We ran DFT-r2SCAN on chalcopyrite copper gallium disulfide (space group I-42d) and found that its mean αL (1000 K) is 10.6 ppm/K and its mean αL (1300 K) is 10.7 ppm/K.
We ran DFT-r2SCAN on ordered Ga0.25Al0.75As (space group P-43m) and found that its mean αL (1000 K) is 6.0 ppm/K and its mean αL (1300 K) is 6.0 ppm/K.
When epsilon-Ag3Sn (space group Pmmn) is calculated with DFT-r2SCAN, the mean αL (100 K) is 21.0 ppm/K, the mean αL (200 K) is 24.0 ppm/K, the mean αL (300 K) is 24.0 ppm/K, the mean αL (400 K) is 24.0 ppm/K and the mean αL (500 K) is 24.0 ppm/K. In the lab, it shows a linear thermal expansion coefficient of 22.2 10⁻⁶/K (289 to 509 K).
We ran DFT-r2SCAN on ordered In0.5Al0.5N (space group Pmc21) and found that its mean αL (1000 K) is 5.8 ppm/K and its mean αL (1300 K) is 6.0 ppm/K.
We ran DFT-r2SCAN on oP10-chromium tetraboride and found that its mean αL (1000 K) is 8.7 ppm/K and its mean αL (1300 K) is 9.0 ppm/K.
When β-lithium orthotantalate (space group C2/c) is calculated with DFT-r2SCAN, the mean αL (100 K) is 7.3 ppm/K, the mean αL (200 K) is 15.5 ppm/K, the mean αL (300 K) is 18.9 ppm/K, the mean αL (400 K) is 20.0 ppm/K and the mean αL (500 K) is 21.0 ppm/K.
When defect chalcopyrite zinc aluminum selenide is calculated with DFT-r2SCAN, the mean αL (1000 K) is 8.8 ppm/K and the mean αL (1300 K) is 8.9 ppm/K.
When BiCuO3 (space group Pnma) is calculated with DFT-r2SCAN, the mean αL (100 K) is 3.0 ppm/K, the mean αL (200 K) is 5.1 ppm/K, the mean αL (300 K) is 6.4 ppm/K, the mean αL (400 K) is 7.2 ppm/K, the mean αL (500 K) is 7.6 ppm/K and the mean αL (700 K) is 8.1 ppm/K.